r2SCAN meta-GGA predicts that CsKZn2P2 [P-3m1, No. 164] (lattice fixed to that of CsKZn2As2) has a bulk modulus B of 27 GPa.
PET-OMat-S (machine-learned potential) gives Co2Sn3 [P63/mmc, No. 194] a bulk modulus B of 96 GPa.
MACE-MPA-0 (machine-learned potential) gives Pt4Cu3AgPb8 [P-3m1] a bulk modulus B of 56 GPa.
optB86b-vdW gives Ta7Ir [Im-3m, No. 229] a bulk modulus B of 223 GPa.